First-principles data

WS2 with 25% MoS2, doped with 10^20.62 cm⁻³ Nb, grown at 800 °C with anion share 1 and 10^−4 bar of hydrogen, annealed at 675 °C by r2SCAN (remark: hydrogen from H2 or its compound with the anion, whichever gives it the lower chemical potential; in holes, at the solubility limit) → doping limit in cm⁻³ (log10) 20.46
WS2, doped with 10^19.6 cm⁻³ Nb, grown at 600 °C with anion share 0.6 by r2SCAN (remark: in holes, at the solubility limit) → doping limit in cm⁻³ (log10) 20.33